Crystal & Symmetry & Method & Average volume per atom [Å^3/atom] \\
\hline
NaCN & R3m, #160 & r²SCAN & 15.7 \\